Calculated properties

According to DFT-r2SCAN, CuAu-ordered AlAs2In has a shallow-donor binding energy in the hydrogenic effective-mass approximation of 7.8 meV, a donor Bohr radius of 74.4 Å and an ε_static (point-charge screening) of 12.4.